{"formula": "BaPbHfZrO₆", "sg": "Pmmm", "xc": "revPBE", "remark": "doubtful: the cell and its end members may not have kept one structure", "energy of mixing from BaPbHf2O6 and BaPbZr2O6 in the P4/mmm structure [meV/atom]": -0.039}